LaMg2PtSn (I4mm, tetragonal) by r2SCAN meta-GGA → 5s orbital population per Sn atom (occupied states) 1.5, centroid of the occupied Sn 5s PDOS (E_F = 0) -7.34 eV, 5p orbital population per Sn atom (occupied states) 3.6, centroid of the occupied Sn 5p PDOS (E_F = 0) -1.99 eV
O2Sc4Si3Y2 (I4/mmm, tetragonal) by r2SCAN meta-GGA → 2p orbital population per O atom (occupied states) 4.9, centroid of the occupied O 2p PDOS (E_F = 0) -6.20 eV